ωB97M-V/SMD//B3LYP-D4 with no outer waters gives [Sr(C₂H₃O₂)(OH)(H₂O)₆] in aqueous solution (distorted capped square antiprismatic, singlet, ligand bound by 2 carboxyl O; ligand, in any protonation state: acetate) a Wiberg bond order from Sr to the ligand's carboxyl O of 0.06, a lowest Wiberg bond order from Sr to water of 0.04 and a highest Wiberg bond order from Sr to water of 0.05.